First-principles data

r²SCAN gives Ag15HgMoO4(AsO4)(SO4)2Te4 in P1 an E_f of -0.77 eV atom⁻¹.

r²SCAN predicts that Pb3InTe4 in Pm-3m has an atomic volume of 34.0 Å^3/atom.

r2SCAN+rVV10 gives Al2Ga2GeSb2Te in P21212 a shallow-donor binding energy in the hydrogenic effective-mass approximation of 12.1 meV, an effective Bohr radius of a hydrogenic donor of 42.2 Å and a static relative permittivity ε_r screening a point charge of 14.0.

GGA-PBEsol predicts that ReHf(211) surface in Pm-3m has a work function Φ of 4.00 eV.

PET-MAD corrected by r2SCAN+U, by classical dynamics gives La2BaO4 in R-3m (element: O, temperature: 1200, vacancies: 2) a log10 of the O tracer diffusion coefficient (or its upper bound) at 1200 K with 2% O vacancies, from MD with a DFT-corrected potential of -7.18 cm²/s, a log O-ion conductivity (or upper bound) at 1200 K with 2% O vacancies of -1.54 log₁₀ of S/cm and an activation energy for O diffusion with 2% O vacancies from MD with a DFT-corrected potential of 0.94 eV.

HSE predicts that In3N in Pm-3m has a magnetic moment of 0.00 Bohr magnetons per atom.

r2SCAN+U+rVV10 gives the (40-1) surface of V2O5 in C2/m a surface energy γ of 0.48 J/m2.

r2SCAN+rVV10 predicts that Ga11AgO12F12 in C2 has a ρ of 5.62 g/cm3, an energy above the convex hull of competing phases of 50 meV atom⁻¹ and a cohesive energy of the solid of 4.54 eV atom⁻¹.